Calculated properties

## interstitial hydrogen in amorphous indium hafnium zinc oxide (In:Hf:Zn = 3:1:2), mean over samples
DD-PBE0 + transition-state theory with r2SCAN prefactors results
remark: a learned potential made the glass; the activation energy is too high, to judge by measurements on In-Ga-Zn oxides
diffusion activation energy of the defect (charge state +1, 100–400 °C): 1.27 eV

## cubic yttrium oxide, Bᵢ defect
HSE results
remark: a lower state may be missing; a charge may not be stable; the host's gap may be too narrow; this method missed its lab check
(0/-1) level relative to the valence band maximum: 4.94 eV
(0/-1) level's depth below the conduction band minimum: 0.71 eV
(-1/-2) level relative to the valence band maximum: 5.04 eV
(-1/-2) level's depth below the conduction band minimum: 0.61 eV

## amorphous In-Ga-Zn oxide (In:Ga:Zn = 1:3:2), Ga atom (neighbours O at 1.82, 1.85 and 1.85 Å; H at 1.67 Å; nearest metal Ga at 2.98 Å; 1.67 Å from the defect) at an O vacancy holding one H (charge +1; as H on metal; the missing O was bonded to 3 Ga; nearest metals Ga at 1.8 Å, Ga at 1.8 Å, Ga at 3.3 Å, Ga at 3.4 Å and Ga at 3.4 Å)
r²SCAN results
remark: such values missed their lab check; a learned potential made the glass
⁷¹Ga quadrupolar coupling constant C_Q: -13.6 MHz
quadrupolar asymmetry: 0.60

## α-quartz SiO2(10-10) with 7.6 vicinal silanols per nm², etch step (*O)SiF3 + HCl(g) → *OH + SiClF3(g) (HCl breaking the last Si-O back bond; once the site has reacted with 2 HF), 1.31 nm² cell
transition-state theory on HSE06-D3(BJ)//r2SCAN+rVV10 with a CCSD(T) cluster correction results
remark: r2SCAN+rVV10 missed its lab check on barriers; a higher saddle may lie on the way
log₁₀[r(1 Torr, 25 °C)/s⁻¹] for reaction from the gas phase (r per free site): -19.9
log₁₀[r(1 Torr, 250 °C)/s⁻¹] for reaction from the gas phase (r per free site): -10.6
log₁₀[r(1 Torr, 600 °C)/s⁻¹] for reaction from the gas phase (r per free site): -5.6
log₁₀[k(25 °C)/s⁻¹] for reaction from the adsorbed complex: -15.6
log₁₀[k(250 °C)/s⁻¹] for reaction from the adsorbed complex: -3.8
log₁₀[k(600 °C)/s⁻¹] for reaction from the adsorbed complex: 2.4

## gaseous THF, name: tetrahydrofuran
binary-encounter-Bethe (BEB) theory on G0W0 levels//ωB97X-D3(BJ) results
remark: not checked against measurements
Maxwellian electron-impact ionization rate coefficient at T_e = 2 eV: 2e-16 m³/s
Maxwellian electron-impact ionization rate coefficient at T_e = 3 eV: 1.9e-15 m³/s
Maxwellian electron-impact ionization rate coefficient at T_e = 5 eV: 1.4e-14 m³/s
Maxwellian electron-impact ionization rate coefficient at T_e = 10 eV: 7.9e-14 m³/s

## monoclinic HfO₂(001) after amination, with bridge-bonded NH₂ at 3.8 nm⁻² and bridge-bonded OH at 3.8 nm⁻², O atom (in CO2; bonded to C, and to Hf of the surface) of reacted CO2 (turned into CH2NO2 (with NH2 from the slab, on Hf)), coverage 0.95 per nm²
r2SCAN ΔSCF on r2SCAN+rVV10 geometries results
remark: its lab check passed, but had no case like this; the surface is metastable, as it has a lower form; other products may be lower
O 1s binding energy (referenced to the vacuum level of the adsorbate-free surface, calibrated to one measured line): 536.44 eV
O 1s core-level shift with respect to the substrate line: 1.73 eV
O 1s core-level shift excluding final-state screening, relative to the same line of the substrate: 0.53 eV
final-state contribution to the O 1s core-level shift relative to the substrate peak: 1.20 eV

## GaN(0001), with NH2 on three in four of the top Ga atoms and NH3 on the rest, after adsorbing 5.7 HF per nm², 1.05 nm² cell
r2SCAN+rVV10 results
remark: the polar slab has an unscreened field
mean Bader charge of added H bonded to 1 N: 0.43 e
r(H-N), average bond length for added H atoms bonded to 1 N: 1.027 Å

## gaseous Ru(PF3)2, name: bis(trifluorophosphine)ruthenium
binary-encounter-Bethe (BEB) theory on G0W0 levels//ωB97X-D3(BJ) results
remark: not checked against measurements; a ground state's spin is unsure
σ_ion (total, electron impact, 8 eV): 0.0286 Å²
σ_ion (total, electron impact, 10 eV): 0.442 Å²
σ_ion (total, electron impact, 12 eV): 1.33 Å²
σ_ion (total, electron impact, 15 eV): 2.68 Å²
σ_ion (total, electron impact, 20 eV): 5.61 Å²
σ_ion (total, electron impact, 30 eV): 11.0 Å²

## the reaction Al(CH3CH(CH2)CH3)2* + Ti(CH3)Cl3* → Al(CH3CH(CH2)CH3)2Cl* + Ti(CH3)Cl2* on Al-terminated Al3Ti(110)
RPBE//rev-vdW-DF2 results
remark: this method puts whole depositions too far uphill
Δ_rE for separately adsorbed species: 0.41 eV

## amorphous Ga-Zn-O with Ga:Zn = 5:1, O vacancy with two H 3.8 and 4.0 Å away (charge +1; as unbonded H and H on metal; the missing O was bonded to 3 Ga; the metals nearest to the vacant site are Ga at 1.7 Å, Ga at 2.1 Å, Ga at 2.5 Å, Ga at 3.0 Å and Ga at 3.4 Å)
LAK on r2SCAN geometries results
remark: not checked against measurements; a learned potential made the glass; this form is never the stable one in HSE06
second-moment width √M_2 of the full In, Ga and H ESR hyperfine envelope: 23.4 mT
second-moment width √M_2 of the full In, Ga and H ESR hyperfine envelope omitting the nucleus with the largest share of M_2: 4.9 mT
unpaired-spin participation ratio relative to the cell size (about 170 atoms): 0.018

## α-alumina, Y_Al-Y_Al complex, charge -1, spin 1/2, about C1 symmetry, nucleus: Al with 6 O at 1.79 to 2.05 Å, 4.91 Å from the atom with the most spin
HSE results
remark: the isotropic part lacks core polarization
²⁷Al principal hyperfine constant A_ii (smallest in magnitude): 45.8 MHz
principal ²⁷Al hyperfine coupling of second-largest magnitude: 45.9 MHz
aluminum-27 A-tensor principal value with the largest magnitude: 51.7 MHz

## tungsten disilicide (space group I4/mmm, no. 139), vacancy-mediated migration of yttrium, on W's site, paired with a vacancy of W
optB86b-vdW on r2SCAN geometries results
remark: not checked against measurements; may not be converged with the cell's size
impurity–vacancy binding energy (positive if attractive): 0.26 eV